Computed values

wolframite-type ScTaO4 (P2/c), Se substituting for Sc, 1 in 4; DFT (r2SCAN); energy of substitution 10.88 eV
MgZr3N (Pmmm), As substituting for N, 1 in 6; SevenNet-l3i5 (machine-learned potential); energy of substitution 3.36 eV
ordered Cd$_{0.375}$Zn$_{0.625}$O (P3m1, no. 156), Al$_{Zn}$ defect (site 5 of 5), 1 out of 15; SOGGA (remark: doubtful: it includes the strain energy of another functional's geometry); energy of substitution -3.44 eV
pyrite-type MgSe$_{2}$, Br$_{Se}$ defect, 1 out of 16; MACE-MPA-0 (machine-learned potential); energy of substitution -0.22 eV
Be$_{3}$ZnSe$_{4}$ (P-43m, no. 215), Bi$_{Se}$ defect, 1 out of 32; MS0 (remark: doubtful: it includes the strain energy of another functional's geometry); energy of substitution 3.94 eV
MoAl$_{4}$ (Cm, no. 8), Pt$_{Al}$ defect (site 4 of 7), 1 out of 24; r2SCAN+D3(BJ); energy of substitution -0.96 eV
Ba$_{2}$ScAsO$_{6}$ (Fm-3m, no. 225), F$_{O}$ defect, 1 out of 24; DFT-PBEsol (remark: doubtful); energy of substitution -0.10 eV
PtPdAl (Pnma, no. 62), Si$_{Al}$ defect, 1 out of 8; DFT (r2SCAN); energy of substitution 0.78 eV
Nb$_{2}$CoSi$_{2}$ (C2/m, no. 12), Pt$_{Co}$ defect, 1 out of 6; DFT-PBEsol; energy of substitution 0.20 eV
β-B$_{3}$Si, S$_{Si}$ defect (site 2 of 2), 1 out of 8; hybrid DFT (HSE06); energy of substitution -0.32 eV
Cu3Au-type CrPt$_{3}$, Au$_{Pt}$ defect, 1 out of 24; DFT-PBEsol; energy of substitution 0.64 eV
ScCuHfSe$_{4}$ (Imma, no. 74), Ag$_{Cu}$ defect, 1 out of 4; hybrid DFT (HSE06) (remark: doubtful: it includes the strain energy of another functional's geometry); energy of substitution 0.24 eV
Ba$_{3}$SiO (Imma, no. 74), P$_{O}$ defect, 1 out of 6; MACE-MPA-0 (machine-learned potential); energy of substitution 3.93 eV
Sr2Ir3O8 (C2/m), S substituting for O (site 3 of 3), 1 in 16; MACE-MPA-0 (machine-learned potential); energy of substitution 1.88 eV
Cu$_{2}$GeS$_{3}$ (Imm2, no. 44), N$_{S}$ defect (next to 3 Cu and 1 Ge), 1 out of 15; DFT (LDA) (remark: doubtful: it includes the strain energy of another functional's geometry); energy of substitution 1.48 eV
ordered Mg$_{0.5}$Cd$_{0.25}$Hg$_{0.25}$Te (I-4, no. 82), P$_{Te}$ defect, 1 out of 16; PET-OMat-S (machine-learned potential); energy of substitution 1.14 eV
ordered Sn$_{0.2}$Ge$_{0.8}$ (Cm, no. 8), Bi$_{Sn}$ defect (site 1 of 2), 1 out of 6; WC (remark: doubtful: it includes the strain energy of another functional's geometry); energy of substitution 0.87 eV
TaCrN (P31m, no. 157), O$_{N}$ defect (site 2 of 2), 1 out of 9; BEEF-vdW; energy of substitution -0.49 eV
ZrZn$_{3}$ (Pm-3m, no. 221), Sc$_{Zr}$ defect, 1 out of 8; DFT (r2SCAN); energy of substitution 0.08 eV
Y$_{8}$CSe$_{3}$S$_{4}$ (R-3m, no. 166), La$_{Y}$ defect (next to 3 S and 3 Se), 1 out of 16; r2SCAN+D3(BJ)-ATM; energy of substitution -0.02 eV
PdPbF$_{6}$ (R-3, no. 148), Br$_{F}$ defect, 1 out of 24; vdW-DF2 (remark: doubtful: it includes the strain energy of another functional's geometry); energy of substitution 1.75 eV
Mg3HfTi2N6 (C2/m), C substituting for N (site 2 of 2), 1 in 18; PET-OMat-S (machine-learned potential); energy of substitution 3.49 eV
AlBNP (Pmc2$_{1}$, no. 26), O$_{N}$ defect, 1 out of 8; MACE-MPA-0+D3(BJ) (machine-learned potential); energy of substitution -2.20 eV
Rb$_{2}$Cu$_{2}$ZrS$_{4}$ (P-1, no. 2), Ba$_{Rb}$ defect, 1 out of 6; DFT (r2SCAN); energy of substitution -1.03 eV
Ga2GeO5 (Pnnm), Se substituting for O (site 2 of 4), 1 in 20; MS-B86bl (remark: doubtful: it includes the strain energy of another functional's geometry); energy of substitution 3.64 eV
CoGa$_{4}$Al (I4/mcm, no. 140), Pb$_{Al}$ defect, 1 out of 4; r2SCAN+SOC (remark: doubtful: it includes the strain energy of another functional's geometry); energy of substitution 1.66 eV
beta-Ti3Au (Pm-3n), Hf substituting for Au, 1 in 8; r2SCAN+D3(BJ)+SOC; energy of substitution 2.92 eV
Ba$_{2}$Nb$_{5}$O$_{9}$ (P4/mmm, no. 123), K$_{Ba}$ defect, 1 out of 4; BEEF-vdW; energy of substitution 1.60 eV
La$_{2}$LuScO$_{6}$ (P-6m2, no. 187), F$_{O}$ defect (next to 3 Lu), 1 out of 24; hybrid DFT (HSE06) (remark: doubtful: the cell, or its vacuum, may be too small for this result); energy of substitution 0.76 eV
cubic CaSiO$_{3}$ perovskite, Re$_{Si}$ defect, 1 out of 8; DFT-PBEsol; energy of substitution 5.96 eV
α-As$_{2}$Te$_{3}$ (C2/m, no. 12), S$_{As}$ defect (3-fold site), 1 out of 12; rVV10; energy of substitution 0.60 eV
NaLaTl2I6 (R3), Zn substituting for Na, 1 in 4; DFT (r2SCAN); energy of substitution 3.11 eV